{"formula": "Ag1 Cs3 F9 Hg2", "sg": "P-3m1", "xc": "r2SCAN", "electron occupation of the 5p subshell per cesium atom": 6.0, "band center ε_5p − EF of occupied Cs states [eV]": -6.61, "electron occupation of the 4d subshell per silver atom": 9.4, "band center ε_4d − EF of occupied Ag states [eV]": -2.62, "electron occupation of the 5d subshell per mercury atom": 9.9, "band center ε_5d − EF of occupied Hg states [eV]": -5.14}
{"formula": "Al2 Hf1 Ir2 Mn2 Ta1", "sg": "P-4m2", "xc": "r2SCAN", "electron occupation of the 5d subshell per hafnium atom": 3.2, "band center ε_5d − EF of occupied Hf states [eV]": -3.30, "electron occupation of the 5d subshell per tantalum atom": 4.1, "band center ε_5d − EF of occupied Ta states [eV]": -3.34, "electron occupation of the 3d subshell per manganese atom": 5.7, "band center ε_3d − EF of occupied Mn states [eV]": -2.79}
{"formula": "B1 Be2 F2 O3 Tl1", "sg": "R32", "xc": "r2SCAN", "electron occupation of the 2p subshell per oxygen atom": 5.0, "centre of gravity of the occupied O 2p states with respect to the top of the valence band [eV]": -3.29, "electron occupation of the 2p subshell per fluorine atom": 5.6, "centre of gravity of the occupied F 2p states with respect to the top of the valence band [eV]": -2.69}
{"formula": "P1 S5 Sc5", "sg": "C2/m", "xc": "r2SCAN", "electron occupation of the 3d subshell per scandium atom": 1.8, "electron occupation of the 3p subshell per phosphorus atom": 4.1, "band center ε_3p − EF of occupied P states [eV]": -3.61, "electron occupation of the 3p subshell per sulfur atom": 4.8, "band center ε_3p − EF of occupied S states [eV]": -4.50}
{"formula": "As4 Ni2 Pd2 Ti2 Zr1", "sg": "Pm", "xc": "r2SCAN", "electron occupation of the 4d subshell per palladium atom": 9.2, "band center ε_4d − EF of occupied Pd states [eV]": -3.81, "electron occupation of the 4s subshell per arsenic atom": 1.6, "band center ε_4s − EF of occupied As states [eV]": -12.22, "electron occupation of the 4p subshell per arsenic atom": 3.8, "band center ε_4p − EF of occupied As states [eV]": -4.33}
{"formula": "NH4MgBr3", "sg": "P63", "xc": "r2SCAN+rVV10", "electron occupation of the 2p subshell per nitrogen atom": 4.2, "centre of gravity of the occupied N 2p states with respect to the top of the valence band [eV]": -7.86, "electron occupation of the 1s subshell per hydrogen atom": 0.5, "centre of gravity of the occupied H 1s states with respect to the top of the valence band [eV]": -7.86, "electron occupation of the 4p subshell per bromine atom": 5.7, "centre of gravity of the occupied Br 4p states with respect to the top of the valence band [eV]": -1.17}
{"formula": "Fe1 O6 Po1 Sr1", "sg": "C2", "xc": "r2SCAN+U", "electron occupation of the 3d subshell per iron atom": 5.6, "centre of gravity of the occupied Fe 3d states with respect to the top of the valence band [eV]": -5.65, "electron occupation of the 6p subshell per polonium atom": 1.3, "centre of gravity of the occupied Po 6p states with respect to the top of the valence band [eV]": -4.83, "electron occupation of the 2p subshell per oxygen atom": 5.0, "centre of gravity of the occupied O 2p states with respect to the top of the valence band [eV]": -2.45}
{"formula": "Na3Mn4F12", "sg": "Im-3", "xc": "r2SCAN+U", "electron occupation of the 3d subshell per manganese atom": 5.0, "band center ε_3d − EF of occupied Mn states [eV]": -2.94, "electron occupation of the 2p subshell per fluorine atom": 5.7, "band center ε_2p − EF of occupied F states [eV]": -4.92}
{"formula": "SmRuGe", "sg": "Pnma", "xc": "r2SCAN", "electron occupation of the 4p subshell per germanium atom": 2.7, "band center ε_4p − EF of occupied Ge states [eV]": -3.04}
{"formula": "Ca3 Mn1 Sc3 Se8", "sg": "R-3m", "xc": "r2SCAN", "electron occupation of the 3d subshell per manganese atom": 5.3, "band center ε_3d − EF of occupied Mn states [eV]": -3.78, "electron occupation of the 3d subshell per scandium atom": 1.7, "electron occupation of the 4p subshell per selenium atom": 5.1, "band center ε_4p − EF of occupied Se states [eV]": -3.97}
{"formula": "As2 Au4 Ba1", "sg": "C2/m", "xc": "r2SCAN+rVV10", "electron occupation of the 4p subshell per arsenic atom": 3.9, "band center ε_4p − EF of occupied As states [eV]": -3.37}
{"formula": "N1 Ti1 Zr1", "sg": "C2/m", "xc": "r2SCAN", "electron occupation of the 4d subshell per zirconium atom": 2.8, "band center ε_4d − EF of occupied Zr states [eV]": -2.06, "electron occupation of the 3d subshell per titanium atom": 2.6, "band center ε_3d − EF of occupied Ti states [eV]": -1.96, "electron occupation of the 2p subshell per nitrogen atom": 4.1, "band center ε_2p − EF of occupied N states [eV]": -5.11}
{"formula": "B4 W1 Y1", "sg": "Pbam", "xc": "r2SCAN", "electron occupation of the 4d subshell per yttrium atom": 2.0, "centre of gravity of the occupied Y 4d states with respect to the top of the valence band [eV]": -3.71, "electron occupation of the 5d subshell per tungsten atom": 4.8, "centre of gravity of the occupied W 5d states with respect to the top of the valence band [eV]": -3.29, "electron occupation of the 2p subshell per boron atom": 2.5, "centre of gravity of the occupied B 2p states with respect to the top of the valence band [eV]": -4.43}
{"formula": "Au1 Ba2 S5 U1", "sg": "Cmc2_1", "xc": "r2SCAN+rVV10", "electron occupation of the 5p subshell per barium atom": 6.0, "band center ε_5p − EF of occupied Ba states [eV]": -12.54, "electron occupation of the 5d subshell per gold atom": 9.5, "band center ε_5d − EF of occupied Au states [eV]": -3.65, "electron occupation of the 6d subshell per uranium atom": 2.6, "electron occupation of the 5f subshell per uranium atom": 2.8}
{"formula": "Rh3 Y1", "sg": "P6_3/mmc", "xc": "r2SCAN", "electron occupation of the 4d subshell per yttrium atom": 1.9, "band center ε_4d − EF of occupied Y states [eV]": -2.45, "electron occupation of the 4d subshell per rhodium atom": 8.2, "band center ε_4d − EF of occupied Rh states [eV]": -2.60}
{"formula": "BaPtGa3", "sg": "I4mm", "xc": "r2SCAN", "electron occupation of the 5p subshell per barium atom": 5.9, "band center ε_5p − EF of occupied Ba states [eV]": -13.21, "electron occupation of the 5d subshell per platinum atom": 9.1, "band center ε_5d − EF of occupied Pt states [eV]": -3.28, "electron occupation of the 4s subshell per gallium atom": 1.3, "band center ε_4s − EF of occupied Ga states [eV]": -6.05}
{"formula": "Mn1 P1 Zr1", "sg": "P2_1/m", "xc": "r2SCAN", "electron occupation of the 4d subshell per zirconium atom": 3.3, "band center ε_4d − EF of occupied Zr states [eV]": -2.82, "electron occupation of the 3d subshell per manganese atom": 5.8, "band center ε_3d − EF of occupied Mn states [eV]": -2.38, "electron occupation of the 3p subshell per phosphorus atom": 3.8, "band center ε_3p − EF of occupied P states [eV]": -4.79}
{"formula": "ordered Ba0.5Ca0.5AgAu", "sg": "P-3m1", "xc": "r2SCAN", "electron occupation of the 5p subshell per barium atom": 6.0, "band center ε_5p − EF of occupied Ba states [eV]": -14.12, "electron occupation of the 4d subshell per silver atom": 9.9, "band center ε_4d − EF of occupied Ag states [eV]": -4.90, "electron occupation of the 5d subshell per gold atom": 9.8, "band center ε_5d − EF of occupied Au states [eV]": -4.48}
{"formula": "Mg4 Pd1 Zn2", "sg": "R-3m", "xc": "r2SCAN", "electron occupation of the 4d subshell per palladium atom": 9.7, "band center ε_4d − EF of occupied Pd states [eV]": -3.43, "electron occupation of the 3d subshell per zinc atom": 10, "band center ε_3d − EF of occupied Zn states [eV]": -7.73}
{"formula": "Ag2 Cu1 S4 Sb1", "sg": "I-42m", "xc": "r2SCAN", "electron occupation of the 4d subshell per silver atom": 9.8, "band center ε_4d − EF of occupied Ag states [eV]": -3.60, "electron occupation of the 3d subshell per copper atom": 9.7, "band center ε_3d − EF of occupied Cu states [eV]": -1.93, "electron occupation of the 5s subshell per antimony atom": 1.5, "band center ε_5s − EF of occupied Sb states [eV]": -11.23}
{"formula": "LaPd3Ga4", "sg": "P4/mmm", "xc": "r2SCAN", "electron occupation of the 5d subshell per lanthanum atom": 2.0, "band center ε_5d − EF of occupied La states [eV]": -2.36, "electron occupation of the 4f subshell per lanthanum atom": 0.2, "band center ε_4f − EF of occupied La states [eV]": -1.75, "electron occupation of the 4d subshell per palladium atom": 9.2, "band center ε_4d − EF of occupied Pd states [eV]": -3.56}
{"formula": "Fe8 In1 Ta3", "sg": "P3m1", "xc": "r2SCAN", "electron occupation of the 5d subshell per tantalum atom": 4.1, "band center ε_5d − EF of occupied Ta states [eV]": -2.66, "electron occupation of the 3d subshell per iron atom": 6.8, "band center ε_3d − EF of occupied Fe states [eV]": -2.61, "electron occupation of the 5s subshell per indium atom": 1.2, "band center ε_5s − EF of occupied In states [eV]": -6.98}
{"formula": "ordered Hf0.5Ti0.5Fe2", "sg": "F-43m", "xc": "r2SCAN", "electron occupation of the 5d subshell per hafnium atom": 3.2, "band center ε_5d − EF of occupied Hf states [eV]": -2.50, "electron occupation of the 3d subshell per titanium atom": 2.9, "band center ε_3d − EF of occupied Ti states [eV]": -1.97, "electron occupation of the 3d subshell per iron atom": 6.8, "band center ε_3d − EF of occupied Fe states [eV]": -2.62}
{"formula": "Ag1 Br6 Li1 Ru1", "sg": "P-31c", "xc": "r2SCAN+rVV10", "electron occupation of the 4d subshell per silver atom": 9.8, "band center ε_4d − EF of occupied Ag states [eV]": -2.94, "electron occupation of the 4d subshell per ruthenium atom": 6.6, "band center ε_4d − EF of occupied Ru states [eV]": -3.07, "electron occupation of the 4p subshell per bromine atom": 5.4, "band center ε_4p − EF of occupied Br states [eV]": -2.79}
{"formula": "F3 Pt1", "sg": "R-3", "xc": "r2SCAN", "electron occupation of the 5d subshell per platinum atom": 7.8, "centre of gravity of the occupied Pt 5d states with respect to the top of the valence band [eV]": -2.84, "electron occupation of the 2p subshell per fluorine atom": 5.5, "centre of gravity of the occupied F 2p states with respect to the top of the valence band [eV]": -4.97}
{"formula": "C12H13CuN3O8", "sg": "P-1", "xc": "r2SCAN+rVV10", "electron occupation of the 2p subshell per nitrogen atom": 2.9, "centre of gravity of the occupied N 2p states with respect to the top of the valence band [eV]": -6.13, "electron occupation of the 1s subshell per hydrogen atom": 0.6, "centre of gravity of the occupied H 1s states with respect to the top of the valence band [eV]": -5.95, "electron occupation of the 3d subshell per copper atom": 9.2, "centre of gravity of the occupied Cu 3d states with respect to the top of the valence band [eV]": -1.92}
{"formula": "Ba2 Bi1 O6 Sr1", "sg": "P2_1/c", "xc": "r2SCAN", "electron occupation of the 2p subshell per oxygen atom": 5.1, "band center ε_2p − EF of occupied O states [eV]": -1.22}
{"formula": "Co2 Sn3 Ti3", "sg": "P-62m", "xc": "r2SCAN", "electron occupation of the 3d subshell per titanium atom": 3.0, "band center ε_3d − EF of occupied Ti states [eV]": -2.06, "electron occupation of the 3d subshell per cobalt atom": 7.8, "band center ε_3d − EF of occupied Co states [eV]": -2.32, "electron occupation of the 5s subshell per tin atom": 1.4, "band center ε_5s − EF of occupied Sn states [eV]": -8.33}
{"formula": "BaFe3As3", "sg": "P21/m", "xc": "r2SCAN", "electron occupation of the 4p subshell per arsenic atom": 4.1, "band center ε_4p − EF of occupied As states [eV]": -3.22}
{"formula": "ordered Rb0.5K0.5InI2", "sg": "P2/m", "xc": "r2SCAN+rVV10", "electron occupation of the 4p subshell per rubidium atom": 6.0, "centre of gravity of the occupied Rb 4p states with respect to the top of the valence band [eV]": -10.46, "electron occupation of the 3p subshell per potassium atom": 6.0, "centre of gravity of the occupied K 3p states with respect to the top of the valence band [eV]": -13.47, "electron occupation of the 5s subshell per indium atom": 2.0, "centre of gravity of the occupied In 5s states with respect to the top of the valence band [eV]": -2.57}
{"formula": "BiTa(P2O7)2", "sg": "P21/c", "xc": "r2SCAN", "electron occupation of the 3p subshell per phosphorus atom": 1.1, "centre of gravity of the occupied P 3p states with respect to the top of the valence band [eV]": -5.75, "electron occupation of the 2p subshell per oxygen atom": 5.0, "centre of gravity of the occupied O 2p states with respect to the top of the valence band [eV]": -3.29}
{"formula": "Cu1 O2 Pt1", "sg": "Pmmm", "xc": "r2SCAN+U", "electron occupation of the 3d subshell per copper atom": 9.4, "band center ε_3d − EF of occupied Cu states [eV]": -4.36, "electron occupation of the 5d subshell per platinum atom": 8.2, "band center ε_5d − EF of occupied Pt states [eV]": -3.63, "electron occupation of the 2p subshell per oxygen atom": 5.0, "band center ε_2p − EF of occupied O states [eV]": -6.01}